First-principles data

compound  space group  system  functional  enthalpy of formation [eV/atom]
RbCaBi intermetallic  P4/nmm  -  GGA-PBE  -0.7
Rh2IrSi2  P-3m1  no spin  GGA-PBE  -0.7
Mn2OCl2  Fdd2  -  r2SCAN+U  -1.7
vanadium technetium chloride (VTcCl6)  P-31m  -  r2SCAN+U+rVV10  -1.2
schafarzikite-type MgSb2O4  -  -  r2SCAN+rVV10  -2.0
YBO3 (yttrium borate)  Pnma  -  GGA-PBE  -3.0
sodium aluminum tin sulfide (NaAlSn2S6)  I-42d  -  r²SCAN  -0.8
cesium zirconium bromide (Cs3Zr2Br9)  R3m  -  r2SCAN+rVV10  -1.9